DFT results

scandium(III) sulfide (space group Pnma) was studied in r2SCAN, where its ω_max equals 439 1/cm, its highest long-wavelength LO phonon frequency ω_LO equals 439 1/cm, its first moment of the normalized phonon density of states equals 221 1/cm, its θ_D (from mean phonon frequency) equals 423 K, its largest gap in the vibrational density of states (VDOS) equals 0 1/cm and its E_ZPE equals 41.0 meV per atom.
Within r2SCAN, lithium metaarsenate (space group C2/c) is found to have an ω_max of 1006 1/cm, a highest long-wavelength LO phonon frequency ω_LO of 995 1/cm, a first moment of the normalized phonon density of states of 414 1/cm, a θ_D (from mean phonon frequency) of 795 K, a largest gap in the vibrational density of states (VDOS) of 139 1/cm and an E_ZPE of 77.0 meV per atom.
AlMnSi (space group Pnma) was studied in r2SCAN, where its ω_max equals 532 1/cm, its first moment of the normalized phonon density of states equals 318 1/cm, its θ_D (from mean phonon frequency) equals 610 K, its largest gap in the vibrational density of states (VDOS) equals 0 1/cm, its E_ZPE equals 59.2 meV per atom and its constant-volume specific heat (Cv, 298 K) equals 0.555 J g⁻¹ K⁻¹.
Sn2Rb2O3 (space group R-3m) was studied in r2SCAN, where its ω_max equals 730 1/cm, its highest long-wavelength LO phonon frequency ω_LO equals 730 1/cm, its first moment of the normalized phonon density of states equals 204 1/cm, its θ_D (from mean phonon frequency) equals 391 K, its largest gap in the vibrational density of states (VDOS) equals 234 1/cm and its E_ZPE equals 37.9 meV per atom.
Within r²SCAN+rVV10, ordered BaSe0.25S0.75 (space group Cmmm) is found to have an ω_max of 246 1/cm, a highest long-wavelength LO phonon frequency ω_LO of 246 1/cm, a first moment of the normalized phonon density of states of 124 1/cm, a θ_D (from mean phonon frequency) of 237 K, a largest gap in the vibrational density of states (VDOS) of 8 1/cm and an E_ZPE of 23.0 meV per atom.
Cu2ZnO4 (space group Fd-3m) was studied in r2SCAN (remark: may be too low, without LO-TO splitting), where its ω_max equals 654 1/cm.
AgAs2O6 (space group C2/m) was studied in r2SCAN (remark: has imaginary modes; may be too low, without LO-TO splitting), where its ω_max equals 761 1/cm.
Within r²SCAN+rVV10, SnGaON (space group Pca21) is found to have an ω_max of 702 1/cm, a highest long-wavelength LO phonon frequency ω_LO of 702 1/cm, a first moment of the normalized phonon density of states of 342 1/cm, a θ_D (from mean phonon frequency) of 657 K, a largest gap in the vibrational density of states (VDOS) of 102 1/cm and an E_ZPE of 63.7 meV per atom.
BSeF (space group R3m) was studied in r²SCAN+rVV10, where its ω_max equals 1285 1/cm, its highest long-wavelength LO phonon frequency ω_LO equals 1284 1/cm, its first moment of the normalized phonon density of states equals 393 1/cm, its θ_D (from mean phonon frequency) equals 755 K, its largest gap in the vibrational density of states (VDOS) equals 458 1/cm and its E_ZPE equals 73.2 meV per atom.
Within r2SCAN, NbO2 (space group P21/c) (remark: may be too low, without LO-TO splitting) is found to have an ω_max of 667 1/cm.
Within r2SCAN, ThSiO4 (space group I41/amd) is found to have an ω_max of 1038 1/cm, a highest long-wavelength LO phonon frequency ω_LO of 1038 1/cm, a first moment of the normalized phonon density of states of 428 1/cm, a θ_D (from mean phonon frequency) of 821 K, a largest gap in the vibrational density of states (VDOS) of 187 1/cm and an E_ZPE of 79.6 meV per atom.
GdBaO2 (space group R-3m) was studied in r2SCAN (remark: may be too low, without LO-TO splitting), where its ω_max equals 398 1/cm.